Simulation summary

* Sn3Si2GeO12 [P2]: SevenNet-0 (machine-learned potential) (remark: doubtful: the cell and its end members may not have kept one structure) energy relative to the composition-weighted average of SnSiO4 and SnGeO4 in their P2 forms 2.308 meV/atom